First-principles data

According to PBEsol, the band of the symmetric C-H stretch of CH3 bonded to O (2 modes per cell) at the reacting site after the step O-H* + Si(nPr)(OMe)3 → O-Si(nPr)(OMe)2* + MeOH on OH-terminated amorphous SiO$_2$ (4.1 OH nm⁻²) (in-plane cell area of 1.5 nm²) (remark: one small patch, and a learned potential made the glass; the product may have lower forms) has an average bond length for the stretching mode of 1.103 angstrom. According to PBEsol, the band of the symmetric C-H stretch of CH3 bonded to Si (one mode per cell) at the reacting site after the step SiH3CH3(g) → SiH2CH3* + H* (at two bonded surface atoms (bare Si and bare Si)) on otherwise H-passivated (110) surface of Si (in-plane cell area of 1.3 nm²) (remark: the product may have lower forms) has an average bond length for the stretching mode of 1.103 angstrom.